[optB88-vdW] Zr2NbCN2(010) surface (space group Imm2, orthorhombic), 6.8 Å film: density of states within about 0.2 eV of the Fermi level = 0.303 states/eV per atom
[PET-OMat-S (machine-learned potential)] YSc2N3(10-10) surface (space group P-3m1, trigonal), 5.7 Å film: surface energy = 2.65 J/m2
[SevenNet-l3i5 (machine-learned potential)] Hf3CoNiSi3 (space group Cmc21): volume = 15.3 Å³/atom
[DFT (PBE)] ordered PtGe0.5Si0.5(010) surface (space group Pmc21, orthorhombic), 18.3 Å film: density of states within about 0.2 eV of the Fermi level = 0.382 states/eV per atom